r2SCAN+rVV10 predicts that F on 1L 1T-SnS2 (one adsorbed atom) (remark: not checked against measurements) has an adsorption energy referenced to the isolated gas-phase atom (negative if bound) of -1.441 eV.
PBEsol on rescaled r2SCAN geometries predicts that a substrate-free layer, 1.1 nm thick, parallel to the (110) plane of Os2Al3 [I4/mmm] (thickness of 5 atomic planes) (remark: this method missed its lab check on elements' work functions) has a WF of 4.89 eV.
HSE gives a pair made of Lu on the Hf site and Ti on the Hf site (Lu_Hf–Ti_Hf) in monoclinic HfO2 [P21/c] (charge +2, spin 3/2, about C1 symmetry, nucleus: Ti with 7 O at 1.83 to 2.21 Å, part of the defect, 2.12 Å from the atom with the most spin) (remark: transition-metal guests' couplings missed their lab check; much of the isotropic part may be the PAW potential's error; the orbital term is left out, and may be large) a ⁴⁷Ti hyperfine matrix eigenvalue with the smallest absolute value of 1.88 MHz, a ⁴⁷Ti principal hyperfine coupling constant (intermediate in magnitude) of 2.01 MHz, a ⁴⁷Ti hyperfine matrix eigenvalue with the largest absolute value of 2.09 MHz and a core-polarization contribution to the ⁴⁷Ti isotropic hyperfine coupling of -0.99 MHz.
r2SCAN+rVV10 on r2SCAN geometries gives the recoil ejection of H from the surface of H-terminated Ge(100)-(2×1) (one H per dimer atom) (H on top of the slab with 1 H-Ge bond to the surface, kicked 25° off the outward normal along a random unobstructed azimuth, 1.28 nm² lateral cell, 0 K) (remark: the same calculation in r2SCAN missed its lab check on differences between elements' cohesive energies) a single-point removal energy of neutral H with no geometry optimization of 3.17 eV.